Simulation summary

At the HSE06 on r2SCAN geometries level, an In atom (bonded to 6 O; 2.92 Å from the defect) at interstitial H (charge +1; as a hydroxyl; nearest metals Ga at 2.5 Å, Zn at 2.5 Å, Zn at 2.7 Å, Ga at 2.7 Å and Ga at 2.8 Å) in amorphous InGaZnO4 (remark: such values missed their lab check, which had only other elements; a learned potential made the glass; includes a lasting rearrangement of the glass) shows a quadrupole coupling C_Q of ¹¹⁵In of 220 MHz.